Calculated properties

1. tetragonal AgCs₂F₆Mn [I4/mmm, No. 139]: r2SCAN net moment 0.40 μB per atom
2. monoclinic I₆Na₂Te [C2/m, No. 12]: r2SCAN+rVV10 net moment 0.00 μB per atom